Fe$_5$TiO$_9$ (space group P3c1) was studied in DFT (r2SCAN), where its formation energy equals -1.97 eV/atom.